Computed values

formula & space group & case & theory & remark & result & observed \\
\hline
Ni2AgGe & Fm-3m & - & MACE-MPA-0 (machine-learned potential) & - & ΔE$_f$ 0.00 eV atom⁻¹ & - \\
lonsdaleite silicon & - & - & PBE & - & cell parameter a 3.855 Å; c 6.371 Å; mass per unit volume 2.275 g/cm^3; average nearest-neighbor distance 2.366 Å; minimum nearest-neighbour distance for Si 2.366 Å & a = 3.8, c = 6.28 Å (Si(IV), hexagonal hP4, 293 K, metastable phase); Si (Fd-3m): density 2.3 g/cm³ (bulk) \\
BaCaTi$_2$O$_6$ & I$\bar{4}$2m, #121 & +3.6% biaxial strain in the (100) plane & r2SCAN & - & volume 12.6 Å³ per atom & - \\
AgPd2CrO4 & C2/c & - & r2SCAN & - & total magnetic moment per atom 0.12 μ_B/atom & - \\
In2TeS & Fmmm & +1.6% uniaxial strain along [001] & r2SCAN & - & calculated direct band gap 0.282 eV & - \\
MgZn3O4 & P3m1 & +4.5% uniaxial strain along [0001], other dimensions held & LDA & - & strain energy 15.40 meV atom⁻¹; uniaxial tensile stress (negative in compression) 9.423 GPa & - \\
Hf$_3$Nb$_2$C$_5$ & R$\bar{3}$m, #166 & +2.4% biaxial strain in the (0001) plane, other dimensions held & LDA & - & average nearest-neighbor distance 2.288 Å; distance from niobium to the closest atom in its first coordination shell 2.258 Å; longest Nb–X distance (X = first-shell neighbor) 2.281 Å & - \\
HfZrTi$_2$Si$_4$ & Pmmm, #47 & at 5 GPa & vdW-DF & - & electronic density of states near the Fermi level (within about 0.2 eV) 0.525 states/eV per atom & - \\
Pb$_2$Zr$_2$Se$_3$Te$_3$ & Amm2, #38 & - & LDA & doubtful: the k-mesh, or the interpolation on it, may be too coarse & electronic density of states near the Fermi level (within about 0.2 eV) 0.246 states/eV per atom & - \\
HfTiZr$_2$O$_8$ & I$\bar{4}$2m, #121 & - & r2SCAN & - & hole effective mass m$_h$* harmonically averaged over directions 1.667 mₑ & - \\
InGaNSb & Pmc2$_1$, #26 & - & PET-OMAD-S (machine-learned potential) & - & volume 20.9 Å³ per atom & - \\
NbMo2ReS8 & P-6m2 & +0.8% biaxial strain in the (0001) plane & PBE+D3(BJ) & - & relative change in the (0001) interplanar spacing -0.208 % & - \\